At the ωB97M-V//r²SCAN+rVV10 level, SiF4 on β-Si3N4(0001) with 6.0 F and 6.0 NH per nm² (non-dissociative adsorption, θ = 0.67 nm⁻²) (remark: not checked against measurements) shows an adsorbate binding energy E_b (more negative = stronger binding) of -0.34 eV.
At the ωB97M-V//r²SCAN+rVV10 level, hydroxylated α-Al2O3(0001) (15.3 bridging OH per nm²) with adsorbed Ge2H6 (non-dissociative adsorption, θ = 0.73 nm⁻²) (remark: not checked against measurements) shows an adsorbate binding energy E_b (more negative = stronger binding) of -0.44 eV.
According to RPA+rSE@PBEsol//r²SCAN+rVV10, GaMe3 adsorbed on Si0.5Ge0.5(100)-(2×1), with one H on each dimer atom (non-dissociative adsorption, θ = 0.82 nm⁻²) (remark: not checked against measurements; one random arrangement of the alloy; at best metastable, as a reacted form is lower in r2SCAN+rVV10) has an adsorbate binding energy E_b (more negative = stronger binding) of -0.52 eV.
At the rev-vdW-DF2 level, SiF4 adsorbed on Si/Ti-terminated Ti5Si3(0001) (remark: this method missed its lab check; the program warned about an electronic state) shows an adsorption energy ΔE_ads (exothermic negative) of -1.47 eV and a formation energy referenced to gas-phase HF, SiH4 and H2 of -6.62 eV.
According to ωB97M-V//r²SCAN+rVV10, SiMe3Cl adsorbed on fluorinated rutile TiO2(110), with 5.2 terminal F and 5.2 bridging F per nm² (coverage 0.87 per nm², intact) (remark: not checked against measurements; depends on the slab's thickness; the surface is metastable, as it has a lower form) has an adsorbate binding energy E_b (more negative = stronger binding) of -0.41 eV.
According to HSE06-D3//r²SCAN+rVV10, RuO4 adsorbed on fluorinated β-Ga2O3(010), with 2.9 terminal F and 8.7 bridging F per nm² (coverage 0.73 per nm², intact) (remark: not checked against measurements; the surface is metastable, as it has a lower form) has an adsorbate binding energy E_b (more negative = stronger binding) of -1.00 eV.
According to HSE06-D3//r²SCAN+rVV10, SiH3(NMe2) adsorbed on hydroxylated hexagonal La2O3(0001), with 10.0 OH per nm² (non-dissociative adsorption, θ = 0.83 nm⁻²) (remark: not checked against measurements; one of several forms of this termination; the surface is metastable, as it has a lower form) has an adsorbate binding energy E_b (more negative = stronger binding) of -1.19 eV.
At the optB88-vdW//rev-vdW-DF2 level, cyclo[CH(SiH3)CHCHCHCH] adsorbed on Co/Si-terminated CoSi(100) (remark: the same calculation in rev-vdW-DF2 missed its lab check; some starts fell apart, so it may be short-lived) shows an adsorption energy ΔE_ads (exothermic negative) of -2.00 eV and a formation energy referenced to gas-phase SiH4, CH4 and H2 of 3.96 eV.
According to rev-vdW-DF2//r²SCAN+rVV10, InCp adsorbed on amorphous InGaZnO4 with 6.9 OH per nm² (coverage 0.86 per nm², intact) (remark: not checked against measurements; partly dissociated, with a bond stretched by over 18%; one small patch, and a learned potential made the glass; the surface is metastable, as it has a lower form) has an adsorbate binding energy E_b (more negative = stronger binding) of -0.74 eV.
According to RPBE//rev-vdW-DF2, HI adsorbed on the Si-terminated CoSi2(111) surface pre-covered by 7.2 I nm⁻² (cell cross-section 1.12 nm^2) (remark: the same calculation in rev-vdW-DF2 missed its lab check on clean surfaces) has an adsorption energy ΔE_ads (exothermic negative) of 0.20 eV.
According to RPBE//rev-vdW-DF2, Ru(C2H5)Cp(CO)2 adsorbed on Ru(0001) precovered with 1.3 (Cp) per nm² (1.59 nm² cell) (remark: the same calculation in rev-vdW-DF2 missed its lab check on clean surfaces) has an adsorption energy ΔE_ads (exothermic negative) of -0.20 eV and an adsorption energy penalty vs. the clean surface (positive = weaker binding) of 0.14 eV.
According to RPBE//rev-vdW-DF2, ZnCl2 adsorbed on Cu(111) (remark: the same calculation in rev-vdW-DF2 missed its lab check; some starts fell apart, so it may be short-lived) has an adsorption energy ΔE_ads (exothermic negative) of -0.25 eV and a formation energy referenced to solid Zn and gas-phase HCl and H2 of -1.31 eV.
At the optB88-vdW//rev-vdW-DF2 level, atomic F adsorbed on Si-terminated ZrSi2(021) (axes c < a < b) (remark: the same calculation in rev-vdW-DF2 missed its lab check) shows an adsorption energy ΔE_ads (exothermic negative) of -5.34 eV and an energy of formation from HF(g) and H2(g) of -1.55 eV.
At the rev-vdW-DF2//r²SCAN+rVV10 level, Ta(NMe2)5 adsorbed on bare Si(100), with buckled dimers (p(2×2)) (non-dissociative adsorption, θ = 0.85 nm⁻²) (remark: the same calculation in r2SCAN+rVV10 missed its lab check; partly dissociated, with a bond stretched by over 18%; at best metastable, as a reacted form is lower in r2SCAN+rVV10) shows an adsorbate binding energy E_b (more negative = stronger binding) of -1.90 eV.
At the rev-vdW-DF2 level, clean C54-TiSi2(001) with adsorbed WF6 (non-dissociative adsorption, θ = 0.64 nm⁻²) (remark: not checked against measurements; the thin slab distorts; the surface is metastable, as it has a lower form; at best metastable, as a reacted form is lower in r2SCAN+rVV10) shows an adsorbate binding energy E_b (more negative = stronger binding) of -2.84 eV.
At the r²SCAN+rVV10 in VASP level, hexafluoroacetylacetone (enol) adsorbed on bare TiN(100) (non-dissociative adsorption, θ = 0.86 nm⁻²) (remark: this method missed its lab check; at best metastable, as a reacted form is lower in r2SCAN+rVV10) shows an adsorbate binding energy E_b (more negative = stronger binding) of -3.38 eV.